Compound; Space group; Case; Functional; Remark; Binding energy (positive if they attract) [eV]
Ru; #194; B-C interstitial pair, 96-site supercell, 2.74 Å apart, sharing 2 host neighbours, B beside 6 Ru, C beside 6 Ru; PBEsol on rescaled r2SCAN geometries; "not checked against measurements; may not be converged with the cell's size"; -0.217
Mo; #229; complex of an interstitial C atom and a substitutional S_Mo defect, 108-site supercell, 3.69 Å apart, sharing no host neighbours, C beside 6 Mo; DFT-r2SCAN; "not checked against measurements; the interaction reaches far, so further shells and periodic images may matter"; 0.240